First-principles data

Q: What does r²SCAN+D3(BJ)-ATM+SOC give for vanadium monoselenide (VSe) in Pnma?
A: The density of states within about 0.4 eV of the Fermi energy is 0.764 states/eV per atom.

Task: estimate the DFT-HSE06 result for Y2IrAgC (yttrium iridium silver carbide) in P4/mmm.
Answer: density of states within about 0.4 eV of the Fermi energy 0.256 states/eV per atom and maximum zone-centre vibrational frequency of the computational cell 980.3 1/cm

Q: What does MS-B86bl give for TiPd3Si8 in Pm-3m (on the lattice of NiPd3Si8)?
A: The density of states within about 0.4 eV of the Fermi energy is 0.365 states/eV per atom.

Q: What does MS-B86bl give for Hf2ZrIr6Pt3 intermetallic in C2/m?
A: The density of states within about 0.4 eV of the Fermi energy is 0.472 states/eV per atom.